scalar-relativistic PBE0 run on an isolated pair of neutral Br and Rh atoms, lowest electronic state found, spin-unrestricted (remark: unlike r2SCAN's) finished: difference between the numbers of majority- and minority-spin electrons at 0.3 Å = 2
scalar-relativistic r2SCAN run on isolated neutral Ca–Mn diatomic system, for the lowest-energy unrestricted determinant found finished: difference between the numbers of majority- and minority-spin electrons at 0.5 Å = 1, difference between the numbers of majority- and minority-spin electrons at 0.6 Å = 1, difference between the numbers of majority- and minority-spin electrons at 0.7 Å = 1, difference between the numbers of majority- and minority-spin electrons at 0.8 Å = 1, difference between the numbers of majority- and minority-spin electrons at 0.9 Å = 1, difference between the numbers of majority- and minority-spin electrons at 1 Å = 1
scalar-relativistic LDA run on isolated neutral Sb–Tl diatomic system, for the lowest-energy unrestricted determinant found (remark: unlike r2SCAN's) finished: difference between the numbers of majority- and minority-spin electrons at 0.5 Å = 2, difference between the numbers of majority- and minority-spin electrons at 2.2 Å = 0.00
scalar-relativistic LDA run on isolated neutral S–Se diatomic system, for the lowest-energy unrestricted determinant found (remark: unlike r2SCAN's) finished: difference between the numbers of majority- and minority-spin electrons at 0.35 Å = 2
scalar-relativistic r2SCAN run on isolated neutral P–Ir diatomic system, for the lowest-energy unrestricted determinant found finished: difference between the numbers of majority- and minority-spin electrons at 0.6 Å = 2, difference between the numbers of majority- and minority-spin electrons at 0.7 Å = 2, difference between the numbers of majority- and minority-spin electrons at 0.8 Å = 2, difference between the numbers of majority- and minority-spin electrons at 0.9 Å = 2, difference between the numbers of majority- and minority-spin electrons at 1 Å = 2, difference between the numbers of majority- and minority-spin electrons at 1.1 Å = 2
scalar-relativistic r2SCAN run on isolated neutral Cl–Nb diatomic system, for the lowest-energy unrestricted determinant found finished: difference between the numbers of majority- and minority-spin electrons at 0.6 Å = 2, difference between the numbers of majority- and minority-spin electrons at 0.7 Å = 2, difference between the numbers of majority- and minority-spin electrons at 0.8 Å = 2, difference between the numbers of majority- and minority-spin electrons at 0.9 Å = 2, difference between the numbers of majority- and minority-spin electrons at 1 Å = 0.00, difference between the numbers of majority- and minority-spin electrons at 1.1 Å = 2
scalar-relativistic CCSD(T) run on isolated neutral H–Rb diatomic system, for the lowest-energy unrestricted determinant found (remark: less sure, as one determinant describes the pair poorly; unlike r2SCAN's) finished: difference between the numbers of majority- and minority-spin electrons at 0.7 Å = 0.00
scalar-relativistic LDA run on an isolated pair of neutral Al and Tc atoms, lowest electronic state found, spin-unrestricted (remark: unlike r2SCAN's) finished: difference between the numbers of majority- and minority-spin electrons at 1.6 Å = 2, difference between the numbers of majority- and minority-spin electrons at 1.8 Å = 2
scalar-relativistic r2SCAN run on isolated neutral Si–Mo diatomic system, for the lowest-energy unrestricted determinant found finished: difference between the numbers of majority- and minority-spin electrons at 0.5 Å = 0.00, difference between the numbers of majority- and minority-spin electrons at 0.6 Å = 0.00, difference between the numbers of majority- and minority-spin electrons at 0.7 Å = 0.00, difference between the numbers of majority- and minority-spin electrons at 0.8 Å = 0.00, difference between the numbers of majority- and minority-spin electrons at 0.9 Å = 0.00, difference between the numbers of majority- and minority-spin electrons at 1 Å = 0.00
scalar-relativistic ωB97M-V run on isolated neutral Ne–Tl diatomic system, for the lowest-energy unrestricted determinant found (remark: unlike r2SCAN's) finished: difference between the numbers of majority- and minority-spin electrons at 0.9 Å = 1, difference between the numbers of majority- and minority-spin electrons at 1.1 Å = 1
scalar-relativistic r2SCAN run on isolated neutral Al–Ar diatomic system, for the lowest-energy unrestricted determinant found finished: difference between the numbers of majority- and minority-spin electrons at 0.125 Å = 1, difference between the numbers of majority- and minority-spin electrons at 0.15 Å = 1, difference between the numbers of majority- and minority-spin electrons at 0.2 Å = 1, difference between the numbers of majority- and minority-spin electrons at 0.25 Å = 1, difference between the numbers of majority- and minority-spin electrons at 0.3 Å = 1, difference between the numbers of majority- and minority-spin electrons at 0.35 Å = 1
scalar-relativistic CCSD(T) run on an isolated pair of neutral Ti and Kr atoms, lowest electronic state found, spin-unrestricted (remark: unlike r2SCAN's) finished: difference between the numbers of majority- and minority-spin electrons at 1.2 Å = 2, difference between the numbers of majority- and minority-spin electrons at 1.3 Å = 2, difference between the numbers of majority- and minority-spin electrons at 1.4 Å = 2, difference between the numbers of majority- and minority-spin electrons at 2 Å = 2, difference between the numbers of majority- and minority-spin electrons at 2.2 Å = 2, difference between the numbers of majority- and minority-spin electrons at 2.4 Å = 2
scalar-relativistic r2SCAN run on isolated neutral He–W diatomic system, for the lowest-energy unrestricted determinant found (remark: spin-contaminated, so the true ground state's may differ) finished: difference between the numbers of majority- and minority-spin electrons at 0.6 Å = 2, difference between the numbers of majority- and minority-spin electrons at 0.8 Å = 2, difference between the numbers of majority- and minority-spin electrons at 0.9 Å = 2
scalar-relativistic r2SCAN run on an isolated pair of neutral P and W atoms, lowest electronic state found, spin-unrestricted finished: difference between the numbers of majority- and minority-spin electrons at 1.2 Å = 1, difference between the numbers of majority- and minority-spin electrons at 1.4 Å = 3, difference between the numbers of majority- and minority-spin electrons at 1.5 Å = 3, difference between the numbers of majority- and minority-spin electrons at 1.6 Å = 3, difference between the numbers of majority- and minority-spin electrons at 1.8 Å = 3, difference between the numbers of majority- and minority-spin electrons at 2 Å = 3
scalar-relativistic CCSD(T) run on isolated neutral Nb–Hf diatomic system, for the lowest-energy unrestricted determinant found (remark: less sure, as one determinant describes the pair poorly; unlike r2SCAN's) finished: difference between the numbers of majority- and minority-spin electrons at 1.8 Å = 3
scalar-relativistic ωB97M-V run on isolated neutral Be–Pb diatomic system, for the lowest-energy unrestricted determinant found (remark: unlike r2SCAN's) finished: difference between the numbers of majority- and minority-spin electrons at 0.6 Å = 0.00